First-principles data

CuPd₇ (space group I4/mmm), at the lattice parameters of Ag₇Cu | vdW-DF3-opt2 | density of states within about 0.2 eV of the Fermi level: 1.872 states/eV per atom
PdTa₃ (space group Cmmm), at p = 8 GPa | SCAN | density of states within about 0.2 eV of the Fermi level: 0.861 states/eV per atom | mean Fermi velocity: 4.467 10⁵ m/s
ordered Ba₀.₅Sr₀.₅Co₂C₂ (space group I422), at the lattice parameters of SrCaCo₄C₄ | HSE06 hybrid DFT | density of states within about 0.2 eV of the Fermi level: 0.353 states/eV per atom
ordered Au₂Te₀.₅Se₂.₅ (space group I4/m), at the lattice parameters of Ag₄TeSe₅ | DFT (PBEsol) | density of states within about 0.2 eV of the Fermi level: 0.427 states/eV per atom
In₂Zr₆N (space group P4/mmm), ε_[110] = +0.5%, uniaxial | r2SCAN meta-GGA | density of states within about 0.2 eV of the Fermi level: 0.932 states/eV per atom | energy relative to the unstrained cell: 0.139 meV/atom | uniaxial stress, positive in tension: 0.549 GPa
VKHFBr₂ (space group Pmmm) | TASK | density of states within about 0.2 eV of the Fermi level: 0.407 states/eV per atom | spin polarisation near the Fermi level: 100 % | largest spin moment on one atom: 2.037 μB
Ta₂Se₃ (space group P2₁/m), biaxially strained by +3% in the (001) plane | DFT (PBEsol) | density of states within about 0.2 eV of the Fermi level: 0.408 states/eV per atom | energy relative to the unstrained cell: 15.65 meV/atom | mean in-plane stress, positive in tension: 4.034 GPa
Zr4FeNiBi2 (space group Pm) | N12 | density of states within about 0.2 eV of the Fermi level: 0.784 states/eV per atom
Nb₄B₂TiSe (space group P6̄m2) | DFT (PBEsol) | density of states within about 0.2 eV of the Fermi level: 0.694 states/eV per atom
LaAu2Hg2 (space group I4/mmm) | DFT (PBEsol) | density of states within about 0.2 eV of the Fermi level: 0.488 states/eV per atom
Pt₆CrAs (space group P4/mmm) | DFT-LDA | density of states within about 0.2 eV of the Fermi level: 1.158 states/eV per atom | spin polarisation near the Fermi level: 37.48 % | largest spin moment on one atom: 2.553 μB
VAuS₂ (space group R3̄m), at p = 15 GPa | AM05 | density of states within about 0.2 eV of the Fermi level: 0.393 states/eV per atom | mean Fermi velocity: 4.015 10⁵ m/s
β-ditantalum nitride, biaxially strained by -1.5% in the (0001) plane | DFT (PBEsol) | density of states within about 0.2 eV of the Fermi level: 0.346 states/eV per atom | mean in-plane stress, positive in tension: -7.331 GPa
TiRhCoCu (space group F-43m) | PBEsol+SOC | density of states within about 0.2 eV of the Fermi level: 1.108 states/eV per atom | largest spin moment on one atom: 0.566 μB | largest orbital moment on one atom, in size: 0.048 μB
Ba2Pt3CuSn4 (space group P-4m2) | HSE06 hybrid DFT | density of states within about 0.2 eV of the Fermi level: 0.414 states/eV per atom
Sc₄AsS₄ (space group C2/m) | TPSS | density of states within about 0.2 eV of the Fermi level: 0.259 states/eV per atom